hexagonal GaN, Mn_{Ga}–Li_{Ga}, charge +1, spin 1/2, about Cs symmetry, nucleus: Mn with 4 N at 1.72 to 1.83 Å, part of the defect and with the most spin by PBEsol on HSE06 geometries (remark: transition-metal guests' couplings missed their lab check; the ground state is unsure; may not be the lowest state of this charge; may be spin-contaminated; the orbital term is left out, and may be large) → isotropic ⁵⁵Mn HFC a_iso -167 MHz, A_aniso(⁵⁵Mn) (A∥ = A_iso + 2A_aniso) -37.7 MHz